[r2SCAN] gamma-lead tetragermanate: ρ = 5.97 g/cm³, ΔE vs. competing phases = 19 meV/atom, E_coh = 4.87 eV atom⁻¹; vs experiment: PbGe4O9 (otjisumeite): density = 5.77 g/cm³ (single crystal, calculated from X-ray cell)
[r2SCAN+rVV10] Ti2Sn (P6_3/mmc): ρ = 6.59 g/cm³, ΔE vs. competing phases = 12 meV/atom, E_coh = 4.84 eV atom⁻¹, density of states at the Fermi energy = 0.28 per eV per atom